First-principles data

r²SCAN molecular dynamics gives one impact of a neutral 25 eV Xe atom on adsorbate-free monoclinic HfO<sub>2</sub>(-111) (along the normal, aimed 0.1 Å from the highest Hf atom, closest distance of the line 1.69 Å to O at the top and 0.10 Å to Hf 0.9 Å below the top, with the slab at 0 K) (remark: not checked against measurements; one trajectory, not a mean) an exit angle of the reflected Xe (from the normal) of 17 degrees and a scattering angle of the reflected Xe (from its incident direction) of 163 degrees.